Simulation summary

Within HSE06, V_Al-Ca_Al in wurtzite AlN (space group P6_3mc, hexagonal) (remark: the host may rearrange around Ca_Al–v_Al(-1); Ca_Al–v_Al can rearrange into a lower defect) is found to have a transition level above valence band (-1/-2) of 2.51 eV and a transition level below conduction band (-1/-2) of 3.08 eV. Within r²SCAN with HSE06 band edges, Y_Sr in YSrF5 (space group C2/c, monoclinic) is found to have a transition level above valence band (+1/0) of 8.24 eV, a transition level below conduction band (+1/0) of 1.24 eV, a transition level above valence band (0/-1) of 8.70 eV, a transition level below conduction band (0/-1) of 0.79 eV, a transition level above valence band (-1/-2) of 9.03 eV and a transition level below conduction band (-1/-2) of 0.46 eV. F_O in cubic Ti3Zn2O8 (at (0.11, 0.14, 0.39) on a 24e lattice site) was studied in HSE06 (remark: further charges may be stable), where its transition level above valence band (+1/0) equals 3.88 eV and its transition level below conduction band (+1/0) equals 0.54 eV. H_i in wadeite (ZrK2Si3O9) was studied in HSE06, where its transition level above valence band (+1/-1) equals 4.54 eV and its transition level below conduction band (+1/-1) equals 2.14 eV. Te_Se in Ga2TeSe2 (space group I4_1md, tetragonal) was studied in HSE06, where its transition level above valence band (0/-2) equals 2.40 eV and its transition level below conduction band (0/-2) equals 0.12 eV. Within r²SCAN with HSE06 band edges, C_O in wolframite-type WMgO4 (space group P2/c, monoclinic) (4g (0.28, 0.39, 0.06)) (remark: further charges may be stable) is found to have a transition level above valence band (-1/-2) of 3.42 eV and a transition level below conduction band (-1/-2) of 1.43 eV. Si_Ge in rutile GeO2 was studied in r²SCAN with HSE06 band edges, where its transition level above valence band (+1/0) equals 0.21 eV and its transition level below conduction band (+1/0) equals 3.52 eV. Interstitial H in Ca3AsCl3 (space group Pm-3m) was studied in r²SCAN+rVV10 with HSE06 band edges (remark: further charges may be stable), where its transition level above valence band (+1/-1) equals 1.32 eV and its transition level below conduction band (+1/-1) equals 1.40 eV. V_Si in GeSiS3 (space group P2_1/c, monoclinic) was studied in HSE06, where its transition level above valence band (0/-2) equals 1.19 eV, its transition level below conduction band (0/-2) equals 1.71 eV, its transition level above valence band (-2/-4) equals 2.17 eV and its transition level below conduction band (-2/-4) equals 0.72 eV. Within DD-RSH-CAM, interstitial H in Y4Hf3O12 (space group P-1) is found to have a transition level above valence band (+1/-1) of 4.52 eV and a transition level below conduction band (+1/-1) of 2.85 eV. Cl_O in monoclinic NbAlO4 (space group C2/m, monoclinic) (site multiplicity 4, Wyckoff letter i, coordinates 0.14, 0, 0.03) was studied in HSE06, where its transition level above valence band (+1/0) equals 3.96 eV and its transition level below conduction band (+1/0) equals 1.16 eV. Ge on B's site in BPS4 (space group I222) was studied in HSE06, where its transition level above valence band (+1/0) equals 1.81 eV, its transition level below conduction band (+1/0) equals 1.28 eV, its transition level above valence band (0/-1) equals 2.03 eV and its transition level below conduction band (0/-1) equals 1.06 eV. Ag_i in In5AgSe8 (space group P-42m, tetragonal) was studied in r²SCAN+rVV10 with HSE06 band edges, where its transition level above valence band (+1/0) equals 1.17 eV and its transition level below conduction band (+1/0) equals 0.02 eV. As on Ge's site in Ge2TeSe (space group Pm) (site 1b at 0.46 0.5 0.47) was studied in HSE06, where its transition level above valence band (+1/0) equals 0.20 eV and its transition level below conduction band (+1/0) equals 0.00 eV. Within PBE0, O_N-Hf_Si in beta-Si3N4 (space group P6_3/m, hexagonal) (remark: the host may rearrange around Hf_Si–O_N(-1)) is found to have a transition level above valence band (+1/-1) of 4.19 eV and a transition level above valence band (-1/-3) of 4.80 eV. V_Cu in SnHgCu2Te4 (space group I-42m, tetragonal) was studied in r²SCAN+rVV10 with HSE06 band edges, where its transition level above valence band (0/-1) equals 0.03 eV and its transition level below conduction band (0/-1) equals 0.36 eV. Within PBE0, Si on Hf's site next to a vacancy of O in HfO2 (space group Pca21) is found to have a transition level above valence band (+2/+1) of 4.46 eV, a transition level above valence band (+1/0) of 4.68 eV, a transition level above valence band (0/-1) of 5.12 eV, a transition level above valence band (-1/-2) of 5.41 eV, a transition level above valence band (-2/-3) of 5.61 eV and a transition level above valence band (-3/-4) of 5.64 eV. Interstitial Cu in type-II clathrate Ge (space group Fd-3m) was studied in r²SCAN with HSE06 band edges, where its transition level above valence band (+1/0) equals 1.40 eV and its transition level below conduction band (+1/0) equals 0.02 eV. Within r²SCAN with HSE06 band edges, Al_Ge in Al2ZnGeN4 (space group I-42m, tetragonal) (remark: further charges may be stable) is found to have a transition level above valence band (0/-1) of 0.82 eV and a transition level below conduction band (0/-1) of 3.41 eV. Li_Sr in ThSrBr6 (space group Pmma, orthorhombic) was studied in HSE06, where its transition level above valence band (+1/-1) equals 0.79 eV and its transition level below conduction band (+1/-1) equals 3.03 eV. Within HSE06, V_O in HfSrSi3O9 (space group P-6c2, hexagonal) (Wyck. 6k, x/a = 0.42, y/b = 0.29, z/c = 0.25) (remark: further charges may be stable) is found to have a transition level above valence band (+2/0) of 2.65 eV and a transition level below conduction band (+2/0) of 3.90 eV. Interstitial S in ZrS2 (space group P63mc) was studied in r²SCAN+rVV10 with HSE06 band edges, where its transition level above valence band (+2/0) equals 0.63 eV, its transition level below conduction band (+2/0) equals 1.16 eV, its transition level above valence band (0/-2) equals 1.69 eV and its transition level below conduction band (0/-2) equals 0.09 eV. N_O in ErKO2 (space group R-3m, rhombohedral) was studied in r²SCAN with HSE06 band edges (remark: 4f levels left out), where its transition level above valence band (0/-1) equals 2.47 eV and its transition level below conduction band (0/-1) equals 3.17 eV. Within r²SCAN with HSE06 band edges, Au on C's site in C (space group Fd-3m) is found to have a transition level above valence band (+2/+1) of 0.80 eV, a transition level below conduction band (+2/+1) of 4.50 eV, a transition level above valence band (+1/0) of 2.19 eV, a transition level below conduction band (+1/0) of 3.11 eV, a transition level above valence band (0/-1) of 3.29 eV and a transition level below conduction band (0/-1) of 2.02 eV.